DFT results

crystal & system & functional & remark & result \\
\hline
β-Si3N4(0001) surface terminated with 6.0 OH nm⁻² and 6.0 NH nm⁻² & reaction N-H* + Ru(dmpd)2 → N-Ru(dmpd)* + Hdmpd (Ru(dmpd)2 = bis(2,4-dimethylpentadienyl)ruthenium), 1.50 nm² surface unit cell & HSE06-D3(BJ)//r2SCAN+rVV10 & not checked against measurements; the slab has a lower form & final-state energy with products adsorbed, relative to reactants at infinite separation 0.12 eV; reaction energy from the separated reactants to the separated products 0.80 eV; gaseous product desorption energy 0.67 eV \\
methylated a-SiO2 (SiOCH model) with 2.8 Si-CH3 and 1.4 OH per nm² & reaction [C2H3O2]* + Ru(PhEt)(Et-chd) → [C2H3O2]Ru(PhEt)* + Et-chd (Ru(PhEt)(Et-chd) = (1-ethyl-1,4-cyclohexadiene)(ethylbenzene)ruthenium) at a full inhibitor layer of acetic acid (bound by AcOH + OH* → C2H3O2* + H2O; 0.7 per nm²), 1.45 nm² surface unit cell & rev-vdW-DF2//r2SCAN+rVV10 & not checked against measurements; one patch of a glass that a learned potential made; the slab may have a lower form & reaction energy from the separated reactants to the separated products 2.93 eV \\
the reaction SiH3OH* → SiH2OH* + H* on Mo(321) & - & optB88-vdW//rev-vdW-DF2 & not checked against measurements & reaction energy relative to isolated adsorbed species, without coadsorbate interactions -0.95 eV \\
Ru(0001) with a terrace Cl density of 1.0 per nm² & etch step *RuO + *Cl → RuOCl(g) (the Ru is an adatom, and takes Cl from the terrace), surface unit cell of 1.01 nm² & r2SCAN+rVV10 & not checked against measurements; a structure isn't fully relaxed & reaction energy to the adsorbed product in its most stable configuration found -0.08 eV \\
formation of cyclo[CH2CH2CH2CH2CH2CH]* and H* from cyclo[CH2CH2CH2CH2CH2CH2]* on the Cu(111) facet & - & optB88-vdW//rev-vdW-DF2 & not checked against measurements & reaction energy relative to isolated adsorbed species, without coadsorbate interactions 1.03 eV \\
reaction Ru(Me-amd)2(CO)2* → Ru(Me-amd)2(CO)* + CO* on Al-terminated RuAl(100) & Me-amd: N,N'-dimethylacetamidinate & r2SCAN+rVV10//rev-vdW-DF2 & this method puts whole depositions too far uphill & reaction energy relative to isolated adsorbed species, without coadsorbate interactions -2.27 eV \\
reaction TiCl4* + Si* → TiCl3* + SiCl* on Si-terminated TiSi(210) (axes b < c < a) & - & RPBE//rev-vdW-DF2 & this method puts whole depositions too far uphill & reaction energy relative to isolated adsorbed species, without coadsorbate interactions 0.05 eV \\
reaction Rh(acac)(cod)* → Rh(CH3C(O)CHC(CH2)O)(cod)* + H* on Rh(211) & acac: acetylacetonate, cod: 1,5-cyclooctadiene & r2SCAN+rVV10//rev-vdW-DF2 & this method puts whole depositions too far uphill; the slab's lower magnetic state isn't used & reaction energy relative to isolated adsorbed species, without coadsorbate interactions -1.24 eV \\